Computed values

## orthorhombic TiBi2 in Pnma
DFT (PBEsol) results
calculated band gap: 0.00 eV

## tetragonal TiVO4 in I-4m2, +1.5% biaxial strain in the (001) plane, other dimensions held
DFT (PBEsol) results
magnetic moment: 0.16 μB/atom